According to r²SCAN, amorphous Ge20Si5S45Te30 (remark: a learned potential made the glass) has a static dielectric constant of 10.3.
At the r²SCAN level, a-Si$_{0.65}$La$_{0.35}$O$_{1.825}$ (remark: a learned potential made the glass) shows a static dielectric constant of 10.0.